According to r2SCAN+rVV10, TaNi6In (P4/mmm) has an electronic density of states near the Fermi level (within about 0.2 eV) of 0.191 states/eV per atom.